Calculations on hydrogen interstitial close to the amorphous Hf₀.₅Zr₀.₅O₂/amorphous SiO₂ interface (distance to interface 1 = 0.1 Å, in a-Hf₀.₅Zr₀.₅O₂, CN(O) = 1 at q = +1, CN(Hf) = 1 at q = -1) with HSE06 (remark: one site in one model; includes a wider rearrangement of the stack; not converged with the cell's size; its depth differs with its charge; this method missed its lab check) yield a defect level (+1/-1) above EV of a-Hf₀.₅Zr₀.₅O₂ of 3.61 eV, a CTL (+1/-1) depth below the a-Hf₀.₅Zr₀.₅O₂ CBM of 1.70 eV, a defect level (+1/-1) above EV of a-SiO₂ of 4.39 eV and a CTL (+1/-1) depth below the a-SiO₂ CBM of 3.08 eV.